First-principles data

Compound & Space group & System & Functional & net magnetic moment μ [μB per atom] \\
\hline
ordered CrSe₀.₅Te₀.₅ & Pmn2₁ & ε_[100] = +0.8%, uniaxial & DFT-LDA & 0.0 \\